DFT results

Boltzmann equation in r2SCAN run on SrCu2O2 (I41/amd) finished: fraction of the phonon thermal conductivity carried by interband tunneling at 300 K (r2SCAN BTE) = 13.31 %, lattice thermal conductivity anisotropy κ_max/κ_min at 300 K (r2SCAN) = 1.09, lattice thermal conductivity along the least conductive direction at 300 K (r2SCAN) = 2.45 W/m·K, average frequency-normalised phonon broadening at 300 K at the r2SCAN level = 5.6 %, lattice thermal conductivity (κxx + κyy + κzz)/3 at 300 K (r2SCAN, BTE) = 2.52 W/m·K
HSE06 run on Ag2HfTe3 (C2/m, monoclinic) finished: calculated energy gap = 1.13 eV